First-principles data

## Ba2NiReO6 (space group Fm-3m)
r²SCAN+U results
shortest Re–O distance: 1.93 Å
shortest Ni–O distance: 2.10 Å
shortest Ba–O distance: 2.85 Å

## La$_{2}$TiRh$_{4}$As$_{3}$ (lanthanum titanium rhodium arsenide) (space group P$\bar{4}$m2, No. 115)
DFT-r2SCAN results
free-carrier plasma energy without interband screening: 1.93 eV
minimum unscreened plasma energy over polarizations: 1.84 eV
lowest plasmon frequency: 15.05 eV
total solar absorptance of an opaque surface: 52 %
luminous transmittance of a 10 nm thick film: 26 %
hyperbolic spectral bandwidth Δ(ħω): 0.00 eV

## BaAu$_{4}$SnSb$_{2}$ (barium gold tin antimonide) (space group P4/mmm, No. 123)
r²SCAN+rVV10 results
theoretical SOC-corrected band gap: 0.00 eV

## Ag$_{5}$AuGa$_{2}$ intermetallic (space group Immm, No. 71)
DFT-r2SCAN results
mean net atomic charge of Ag from Bader analysis: -0.04 e
mean net atomic charge of Au from Bader analysis: -0.41 e
mean net atomic charge of Ga from Bader analysis: 0.31 e

## ZrPdPtZn intermetallic (space group I$\bar{4}$m2, No. 119)
DFT-r2SCAN results
D(E$_{F}$): 0.28 per eV per atom

## Sr$_{2}$FeGe$_{2}$O$_{7}$ (space group P2$_{1}$2$_{1}$2, No. 18)
r²SCAN+U results
net spin moment: 0.00 Bohr magnetons per atom

## Yb$_{5}$Co$_{4}$Si$_{14}$ (ytterbium cobalt silicide) (space group P2$_{1}$/c, No. 14)
DFT-r2SCAN results
D(E$_{F}$): 0.73 per eV per atom

## CaY2Te3 (space group Immm)
r²SCAN+rVV10 results
hyperbolic spectral bandwidth Δ(ħω): 0.00 eV
average interband contribution to Im(ε) in the 800–2500 nm range: 7.6

## Pd$_{5}$Pt$_{2}$Au$_{5}$ intermetallic (space group C2/m, No. 12)
DFT-r2SCAN results
mean net atomic charge of Pd from Bader analysis: 0.10 e
mean net atomic charge of Pt from Bader analysis: -0.11 e
mean net atomic charge of Au from Bader analysis: -0.05 e

## CdGa$_{2}$SnAs$_{4}$ (cadmium gallium tin arsenide) (space group I$\bar{4}$2m, No. 121)
r²SCAN+rVV10 shifted to the HSE06 gap results
refractive index at 589 nm (E ⊥ c): 4.26
refractive index along the c axis at 589 nm: 4.22

## La2Mg4IrPd (space group Amm2), 193Ir Mössbauer spectrum
DFT-r2SCAN results
Ir isomer shift relative to Ir metal: 1.69 mm/s

## RbCeMgBr6 (space group P-31c)
r²SCAN+U results
average atomic basin volume of rubidium from Bader analysis: 30.4 Å^3
average atomic basin volume of cerium from Bader analysis: 21.2 Å^3
average atomic basin volume of magnesium from Bader analysis: 6.1 Å^3
average atomic basin volume of bromine from Bader analysis: 43.2 Å^3

## Cr$_{2}$Se$_{9}$ (chromium selenide) (space group C2/c, No. 15)
r²SCAN+rVV10 results
m$_{e}$* at 7° from [10$\bar{1}$]: 2.0 mₑ
effective mass of electrons along the crystallographic b axis: 4.7 mₑ
m$_{e}$* at 20° from [101]: 6.2 mₑ

## BiMnSe$_{2}$Cl (space group C2/m, No. 12)
r²SCAN+rVV10 results
absolute value of eQV_zz/h at the chlorine nucleus: 12.8 MHz
frequency of the uppermost Cl NQR line: 6.81 MHz

## Cl4I2Rb2U (space group I4/mmm)
r²SCAN+U results
net spin moment: 0.22 Bohr magnetons per atom

## CsLaVSe$_{4}$ (cesium lanthanum vanadium selenide) (space group P2$_{1}$/m, No. 11)
r²SCAN+rVV10 results
net spin moment: 0.14 Bohr magnetons per atom